Simulation summary

1. Al₃Pd₂U(213̄1) slab [No. 191]: r²SCAN surface energy 1.69 J/m²
2. strontium calcium oxide SrCa$_{5}$O$_{6}$ [P-3m1], (10-14)-oriented surface: r²SCAN surface energy 0.73 J/m²
3. Ag$_{2}$SiTe$_{2}$Se [Cmc2$_{1}$], (010)-oriented surface: r2SCAN+rVV10 surface energy 0.31 J/m²
4. Ti2InN [P63/mmc], (10-11) surface: PBEsol surface energy 1.83 J/m²
5. MgFe6Ge6 [P6/mmm], (0001) surface: r²SCAN surface energy 1.30 J/m²
6. Ce2ZrO6 [P-3m1], (01-13) surface: r²SCAN surface energy 0.97 J/m²
7. CdZn3Se4 [I-42m], (102) surface: r2SCAN+rVV10 surface energy 0.52 J/m²
8. thorium tin nitride Th$_{3}$Sn$_{2}$N$_{2}$ [C2/m], (40-1)-oriented surface: r2SCAN+rVV10 surface energy 1.00 J/m²
9. VO$_{2}$(B), (010)-oriented surface: r2SCAN+U+rVV10 surface energy 0.99 J/m²
10. barium ruthenium iridium oxide Ba$_{3}$Ru$_{2}$IrO$_{9}$ [R-3m], (11-20)-oriented surface: r²SCAN surface energy 1.02 J/m²
11. La-Zn compound La$_{3}$Zn$_{11}$ [Immm], (123)-oriented surface: r2SCAN+rVV10 surface energy 1.24 J/m²
12. Gd-Pt-In compound GdPt$_{4}$In [F-43m], (210)-oriented surface: r²SCAN surface energy 1.42 J/m²
13. Y-Pt-In compound Y$_{2}$Pt$_{3}$In$_{5}$ [Cmc2$_{1}$], (150)-oriented surface: r²SCAN surface energy 1.16 J/m²
14. Ag$_{3}$SeF$_{2}$ [Immm], (010)-oriented surface: r2SCAN+rVV10 surface energy 0.50 J/m²
15. Ti-Sn compound Ti$_{2}$Sn [P6$_{3}$/mmc], (0001)-oriented surface: r²SCAN surface energy 1.63 J/m²
16. Er$_{4}$Sb$_{3}$Se [R-3m], (01-18)-oriented surface: r2SCAN+rVV10 surface energy 0.74 J/m²